Simulation summary

Within DD-RSH-CAM, F on O's site in SbP5O14 (Pnma) (site 4c at 0.47 0.25 0.17) (remark: further charges may be stable) is found to have a (+1/-1) transition level above the valence band of 5.06 eV and a (+1/-1) transition level below the conduction band of 3.24 eV.